DFT results

Ir (Fm$\bar{3}$m), O$_\text{i}$ defect, ground-state site, O–Ir coordination number 4, oxygen uptake from H$_2$O with H$_2$ evolution; PBEsol on rescaled r2SCAN geometries (remark: the same calculation in r2SCAN missed its lab check on heats of solution); energy of solution ΔE$_{sol}$ (ZPE not included): 5.02 eV; dissolution energy with r2SCAN zero-point correction: 4.85 eV
gas-phase dissociative electron attachment e⁻ + Zr(NMe2)(OH)2 → Zr(NMe2)(OH)⁻ + OH; r2SCAN-D4//ωB97X-D3(BJ) (remark: not checked against measurements); thermochemical threshold at 0 K: 5.26 eV
underdense amorphous InGaZnO$_4$ of density 5.53 g/cm³, In atom (bonded to 5 O; to 6 O without the defect; 2.50 Å from the defect) at an O vacancy (charge 0; the missing O was bonded to 2 In, 1 Ga and 1 Zn; nearest metals Ga at 1.4 Å, Zn at 1.6 Å, In at 2.5 Å, In at 2.9 Å and Ga at 3.1 Å); LAK on r2SCAN geometries (remark: such values missed their lab check, which had only other elements; a learned potential made the glass); ¹¹⁵In quadrupolar coupling constant C_Q: 151 MHz
GaAs (F-43m) at a substitutional Si doping level of 8.1×10²⁰ cm⁻³ (Ga-site dopant fraction x = 3.7%), periodic neutral impurities, r2SCAN lattice of the undoped host, spin-orbit coupling neglected; TASK on r2SCAN geometries (remark: not checked against measurements); doped-to-undoped band velocity ratio at the Fermi surface, corrected for supercell band folding: 1; spectral weight of the band crossing E$_F$ after unfolding: 80 %; projection of the band onto Si atoms at the Fermi surface: 8.8 %; host band weight on the substitution site before doping (at the Fermi surface): 2.3 %
NiSi (Pnma), C randomly substituted for Si, c = 6.2/100 per lattice site, or 12% relative to Si sites only; r2SCAN on PBEsol geometries; approximate percentage of the projected density of states at E$_F$ on Ni atoms: 80 %; approximate percentage of the projected density of states at E$_F$ on Si atoms: 16 %; approximate percentage of the projected density of states at E$_F$ on C atoms: 4 %
breaking of the Sn-O bond in a cluster model of SnO$_2$, Sn(OH)$_3$-OSn(OH)$_3$, on reaction with HF$_2$⁻ in the aqueous phase, 1 further explicit water, etchant at 1 mol/L, a path on which the metal first binds the new group; ωB97M-V/SMD//B3LYP-D4 (remark: this method missed its lab check; the metal has fewer neighbors than in many solids, so may react far more easily than its film; the metal may hold too few waters; with so few waters the separated reactants lie too high, so the etchant seems too reactive; ωB97M-V's barriers on metals are below measured ones; forms with a further bridge, which can be much lower, were left out); electronic part (gas phase) of the Gibbs activation barrier at 25 °C: 34.8 kJ mol⁻¹; implicit-solvent correction to the activation free energy at 25 °C: 12.2 kJ mol⁻¹; zero-point energy contribution to the Gibbs free energy of activation at 25 °C: -2.1 kJ mol⁻¹; thermal enthalpy term in the activation free energy at 25 °C: -0.7 kJ mol⁻¹; entropy term (-TΔS) of the free energy barrier at 25 °C: 0.8 kJ mol⁻¹
monoclinic HfO$_2$ (P2$_1$/c), interstitial C (C$_\text{i}$) diffusion, path: the lowest for long-range travel within one plane, charge -2; DFT (r2SCAN) (remark: a rival form or path lies close; it may have changed its form; not checked against measurements); migration energy at -2% biaxial strain in the (001) plane: 1.847 eV
α-quartz SiO2 (P3221), Sc on Si's site, net spin 1 μB at charge 0 and 0 μB at charge -1; hybrid DFT (HSE06) (remark: other motions may carry the capture; the carrier moves to other atoms on the way, and a lower barrier may exist; such barriers missed their lab check, and real ones can be far lower); Marcus-theory energy barrier to hole capture, initial charge -1: 0.02 eV
wurtzite AlN containing 4.17 at.% boron relative to total cations, (0001)-oriented film at 0% epitaxial strain, biaxial, one Al$_{46}$B$_2$N$_{48}$ special quasirandom structure, uniform switching through the hexagonal layered (h-BN-type) phase; HSE06 on r2SCAN+rVV10 geometries (remark: not checked against measurements); activation barrier for ferroelectric switching: 422.1 meV per formula unit
amorphous In-Zn mixed oxide with a molar In-to-Zn ratio of 2:1, In atom (neighbours O at 2.03, 2.05, 2.09, 2.18 and 2.30 Å; nearest metal In at 3.13 Å; 3.71 Å from the defect) at an O vacancy (charge +1; the missing O was bonded to 1 In and 2 Zn; nearest metals Zn at 1.8 Å, In at 2.1 Å, Zn at 2.5 Å, In at 3.5 Å and In at 3.5 Å); HSE06 on r2SCAN geometries (remark: a learned potential made the glass; this form is never the stable one in HSE06); s-channel spin population in the atom's projector augmented-wave sphere: -0.001 electrons; p-orbital spin population in the atom's PAW sphere: -0.001 electrons; atomic d spin population ρ$_d$ within the PAW radius: 0.000 electrons
the reaction SiF3CH3* → CH3* + SiF3* on Si-terminated TaSi2(10-12); rev-vdW-DF2 (remark: this method missed its lab check); activation energy from the adsorbed reactant: 1.64 eV; apparent activation energy relative to the gas-phase reactant: 1.33 eV
clean (110) surface of tungsten, HfCl4 adsorbed on a full inhibitor layer of HCOOH (bound by HCOOH → CHO2* + ½ H2; 7.4 per nm²), less one molecule per cell,, in-plane cell area 1.48 nm²; transition-state theory on optB88-vdW//r2SCAN+rVV10 (remark: not checked against measurements; with estimated vibrations); Arrhenius desorption activation energy of the intact molecule at 250 °C: 1.69 eV; 150 °C rate constant for desorption as the intact molecule, as log10(k/s⁻¹): -1.8; 250 °C rate constant for desorption as the intact molecule, as log10(k/s⁻¹): 2.0; 350 °C rate constant for desorption as the intact molecule, as log10(k/s⁻¹): 4.6
ScAl$_3$, type A step (close-packed edge, {100}-type riser) between (111) terraces, L12 structure, unreconstructed, one layer high, from the vicinal (112) surface with terraces 6.7 Å wide, second lowest-energy edge termination in PBEsol at midway chemical potentials, whose least coordinated atom is Al with 7 neighbours, with 0.33 fewer Sc atoms per period than the crystal and its terraces would have, for the Al atom with 9 neighbours within 3.46 Å; DFT (PBEsol); displacement u$_⊥$ from the bulk lattice site (normal to the vicinal plane, positive outwards): 0.14 Å; mean signed deviation of bond lengths from their bulk values: 0.9 %
acac* + NH$_3$* → Hacac* + NH$_2$* on Mo(110), Hacac: acetylacetone (enol), acac: acetylacetonate; optB88-vdW//rev-vdW-DF2 (remark: not checked against measurements); ΔE$_{rxn}$ (species adsorbed separately): 0.54 eV
metathesis reaction ZrF$_4$ + Zn(C$_2$H$_5$)$_2$ → Zr(C$_2$H$_5$)F$_3$ + Zn(C$_2$H$_5$)F in the gas phase; CCSD(T)//ωB97X-D3(BJ) (remark: not checked against measurements); enthalpy change from reactants to products at 298 K: 109.2 kJ mol⁻¹
pre-reactive complex for gas-phase ligand exchange between AlF$_3$ and Si$_2$H$_6$ to form AlHF$_2$ and SiH$_3$SiH$_2$F, 2S+1 = 1; ωB97M-V//ωB97X-D3(BJ) (remark: not checked against measurements); ΔH(298 K) relative to separated reactants: -39.3 kJ mol⁻¹
bromine adatom on a clean copper (111) surface, surface concentration 1.14E14 cm-2; rev-vdW-DF2; shortest bond from adsorbate Br to surface Cu: 2.52 Å
bare Ru(0001), MoCl5 adsorbed on a full inhibitor layer of bis(dimethylamino)dimethylsilane (bound by SiMe2(NMe2)2 → SiC6H17N2* + ½ H2; 1.9 per nm²), less one molecule per cell,, 1.57 nm² cell; r2SCAN+rVV10 (remark: not checked against measurements); E$_{ads}$ of the molecule (negative = bound): -6.20 eV
aqueous cleavage of the Si-N bond of Si(NH2)3-NH2 (a cluster model of silicon nitride) by HO2⁻ (keeping its O-O bond), explicit solvation by 3 further H2O, 1 mol dm⁻³ etchant, by an associative mechanism; r2SCAN-D4/SMD//B3LYP-D4 (remark: this method missed its lab check; the change with temperature is unreliable; ωB97M-V's Si-N barriers are far below those from measured etch rates); log10 of the reaction rate per bond in 1/s from the Eyring equation at 80 °C with 1 M etchant: 4.9
beta-Si$_3$N$_4$, O$_\text{i}$-C$_\text{N}$ associate, most stable configuration of each charge state; hybrid DFT (HSE06) (remark: the supercell may bias an open shell's anisotropy; not checked against measurements); ΔE^f (q = 0, hydrostatic, ΔV/V$_0$ = -1.5%): 120 meV; E$_{form}$(ε$_{biax}$ = -2%) − E$_{form}$(ε$_{biax}$ = 0), (001) plane, q = 0: 272 meV; formation enthalpy change of the defect in charge state 0 with uniaxial loading along [100] to -1% strain, preferred orientation: 0 meV; formation enthalpy change of the defect in charge state 0 with uniaxial loading along [100] to +1% strain, preferred orientation: -78 meV
amorphous In-Ga-Zn oxide (In:Ga:Zn = 4:2:3), O atom (bonded to 3 In and 1 Zn; 3.00 Å from the defect) at an O vacancy (charge +2; the missing O was bonded to 2 In and 1 Ga; nearest metals In at 2.3 Å, In at 2.3 Å, Ga at 2.4 Å, Zn at 2.6 Å and Zn at 3.4 Å); DFT (r2SCAN) (remark: such values missed their lab check; a learned potential made the glass); NQCC C_Q for ¹⁷O: -2.78 MHz; electric field gradient asymmetry parameter: 0.62
the reaction Al(CH3)2F* → Al(CH3)2* + F* on Al/Co-terminated CoAl(110); RPBE//rev-vdW-DF2 (remark: this method puts whole depositions too far uphill); ΔE$_{rxn}$ (species adsorbed separately): 0.47 eV
Ru(EtCp)2 adsorbed on bare monoclinic ZrO2(-111), molecular adsorbate, areal density 0.75 nm⁻²; ωB97M-V//r2SCAN+rVV10 (remark: not checked against measurements); electronic adsorption energy ΔE$_{ads}$, exothermic negative: -1.34 eV
Pb$_3$Zr$_5$Te (P6$_3$/mcm), r2SCAN-optimized geometry; DFT (r2SCAN); ballistic-limit conductance per cross-sectional area, current crossing the (0001) plane: 0.210 ×10¹⁵ S/m²; ballistic-limit conductance per cross-sectional area, current crossing the (10$\bar{1}$0) plane: 0.144 ×10¹⁵ S/m²; ballistic-limit conductance per cross-sectional area, current crossing the (11$\bar{2}$0) plane: 0.146 ×10¹⁵ S/m²; ballistic-limit conductance per cross-sectional area, current crossing the (10$\bar{1}$1) plane: 0.191 ×10¹⁵ S/m²